Formula; Case; Method; Wiberg bond order from Cu to the ligand's carbonyl O; Minimum Cu–water Wiberg bond order; Largest Wiberg index between copper and any aqua ligand
aqueous [Cu(CH4N2O)(H2O)5]²⁺; "octahedral, doublet, ligand bound by 1 carbonyl O; ligand, in any protonation state: urea"; ωB97M-V/SMD//B3LYP-D4 with no outer waters; 0.24; 0.06; 0.17